crystal & space group & method & shear modulus [GPa] & Young's modulus [GPa] & Poisson ratio & density [g/cm³] & hydrostatic bulk modulus [GPa] & universal anisotropy index \\
\hline
In4Se5S & C2/m & r2SCAN+rVV10 & 25.6 & 65.5 & 0.28 & 5.86 & 46.9 & 0.42 \\